Computed values

InGaZnO₄ (amorphous, quench rate = 3 K/ps), Ga atom (bonded to 5 O; to 4 O without the defect; 3.32 Å from the defect) at an O vacancy (charge 0; the missing O was bonded to 2 In and 1 Zn; nearest metals Zn at 1.6 Å, In at 1.9 Å, In at 1.9 Å, Ga at 3.3 Å and Zn at 3.6 Å) by HSE06 on r2SCAN geometries (remark: such values missed their lab check; a learned potential made the glass) => quadrupole coupling C_Q of ⁷¹Ga -13.1 MHz